Q: What does transition-state theory on r2SCAN+rVV10 give for the etch step (*O)3SiF + HF(g) → (*O)2SiF2 + *OH (HF breaking the Si-O back bond; biaxially strained by +4%) on α-cristobalite SiO2(101) with 4.9 single silanols per nm² (1.76 nm² cell) (remark: this method missed its lab check on barriers; a higher saddle may lie on the way)?
A: The log10(r/s⁻¹) for barrier crossing per vacant site from the gas at 1 Torr and 250 °C is -4.9, the log10(r/s⁻¹) for barrier crossing per vacant site from the gas at 1 Torr and 600 °C is -1.9, the log base 10 of the per-second reaction rate constant of the adsorbed species at 25 °C is -13.0, the log base 10 of the per-second reaction rate constant of the adsorbed species at 250 °C is -2.0 and the log base 10 of the per-second reaction rate constant of the adsorbed species at 600 °C is 3.8.

Q: What does transition-state theory on HSE06-D3(BJ)//r2SCAN+rVV10 with a ωB97M-V cluster correction give for the etch step (*Si)(*SiH)SiBr2 + HBr(g) → (*SiH)SiBr3 + *SiH (HBr breaking the Si-Si back bond; once the site has reacted with 1 HBr) on (110)-oriented silicon in which every top surface atom carries one H atom (cell area 1.25 nm²) (remark: r2SCAN+rVV10 missed its lab check on barriers; a lower path may exist)?
A: The log10(r/s⁻¹) for barrier crossing per vacant site from the gas at 1 Torr and 25 °C is -27.9, the log10(r/s⁻¹) for barrier crossing per vacant site from the gas at 1 Torr and 250 °C is -14.9, the log10(r/s⁻¹) for barrier crossing per vacant site from the gas at 1 Torr and 600 °C is -7.9, the log base 10 of the per-second reaction rate constant of the adsorbed species at 25 °C is -22.2 and the log base 10 of the per-second reaction rate constant of the adsorbed species at 250 °C is -7.6.

Task: estimate the transition-state theory on HSE06-D3(BJ)//r2SCAN+rVV10 result for the reaction SiHCl3(g) + H* → SiHCl2* + HCl(g) (exchange with a surface group; the two bonds swap partners) at a surface Ge atom on Ge(001)-(2×1):H (2.56 nm² supercell) (remark: not checked against measurements).
Answer: log10(rate/s⁻¹) per free site from the gas at 1 Torr, 300 °C -9.3, log10(rate/s⁻¹) per free site from the gas at 1 Torr, 400 °C -7.5, log10(rate/s⁻¹) per free site from the gas at 1 Torr, 500 °C -6.2, log10[k(300 °C)/s⁻¹], starting from the adsorbed state -1.7, log10[k(400 °C)/s⁻¹], starting from the adsorbed state 0.5 and log10[k(500 °C)/s⁻¹], starting from the adsorbed state 2.1

Q: What does transition-state theory on RPBE//r2SCAN+rVV10 give for the etch step CHF3(g) → CHF (on 1 N) + 2 F (each on 1 Si), with the surface's Si-N parted, and Si-N and Si-N formed (CHF3 breaking its C-F bond) on β-Si3N4(0001) surface without terminating groups (cell area 1.50 nm²) (remark: not checked against measurements; the surface is metastable, as it has a lower form)?
A: The log10(r/s⁻¹) for barrier crossing per vacant site from the gas at 1 Torr and 600 °C is 0.7.

Task: estimate the transition-state theory on HSE06-D3(BJ)//r2SCAN+rVV10 result for the etch step SOCl2(g) → 2 Cl (each on 1 In) + SO (on 1 In and 1 P) (SOCl2 breaking its S-Cl bond) on clean InP(110) slab (1.47 nm² supercell) (remark: not checked against measurements; a lower path may exist).
Answer: log10(rate/s⁻¹) per free site, from the gas at 1 Torr and 600 °C 3.9, log10 of the kinetic constant in s⁻¹ for the adsorbed molecule passing over the barrier at 25 °C 9.4, log10 of the kinetic constant in s⁻¹ for the adsorbed molecule passing over the barrier at 250 °C 10.8 and log10 of the kinetic constant in s⁻¹ for the adsorbed molecule passing over the barrier at 600 °C 11.5

Q: What does transition-state theory on ωB97M-V//r2SCAN+rVV10 with a CCSD(T) cluster correction give for the etch step (*GeH)(*Si)2Si(OH) + HF(g) → (*GeH)(*Si)SiF(OH) + *SiH (HF breaking the Si-Si back bond) on Si0.5Ge0.5(100): OH on each dimer Si, H on each dimer Ge, on alternate sides of the row (site Si initially bonded to O (1.66 Å), Si (2.35 Å), Si (2.37 Å) and Ge (2.47 Å), 1.22 nm² cell) (remark: r2SCAN+rVV10 missed its lab check on barriers; one random arrangement of the alloy)?
A: The log10(rate/s⁻¹) per free site, from the gas at 1 Torr and 25 °C is -19.1, the log10(rate/s⁻¹) per free site, from the gas at 1 Torr and 250 °C is -9.7, the log10(rate/s⁻¹) per free site, from the gas at 1 Torr and 600 °C is -4.6, the log10 of the kinetic constant in s⁻¹ for the adsorbed molecule passing over the barrier at 25 °C is -19.0, the log10 of the kinetic constant in s⁻¹ for the adsorbed molecule passing over the barrier at 250 °C is -5.4 and the log10 of the kinetic constant in s⁻¹ for the adsorbed molecule passing over the barrier at 600 °C is 1.9.

Q: What does transition-state theory on HSE06-D3(BJ)//r2SCAN+rVV10 give for the reaction H(g) + H* → H2(g) (abstraction by a radical) at a surface N atom on H-covered InN(000-1) surface (three-quarters of the surface atoms H-terminated, A = 1.30 nm² per cell) (remark: r2SCAN+rVV10 missed its lab check on barriers; a lower path may exist)?
A: The log10(rate/s⁻¹) per free site from the gas at 1 Torr, 400 °C is 3.3, the log10(rate/s⁻¹) per free site from the gas at 1 Torr, 550 °C is 3.8 and the log10(rate/s⁻¹) per free site from the gas at 1 Torr, 700 °C is 4.1.